[PBE0-D3(BJ)] gas-phase reaction V(CF3)Cl3 → VCl3 + CF3: interatomic distance from vanadium to the carbon atom of the leaving ligand in the reactant = 2.065 Å, total WMBO to the leaving ligand = 0.76, relaxed bond stiffness (inverse compliance) of the bond being cleaved = 198 N/m, q_Bader(leaving ligand) in the reactant = -0.37 e, bond snapping energy (electronic, unrelaxed fragments) = 169 kJ mol⁻¹
[PBE0-D3(BJ)] gas-phase reaction V(NtBu)Me3 → V(NtBu)Me2 + Me: interatomic distance from vanadium to the carbon atom of the leaving ligand in the reactant = 2.014 Å, total WMBO to the leaving ligand = 0.87, relaxed bond stiffness (inverse compliance) of the bond being cleaved = 207 N/m, q_Bader(leaving ligand) in the reactant = -0.43 e, bond snapping energy (electronic, unrelaxed fragments) = 282 kJ mol⁻¹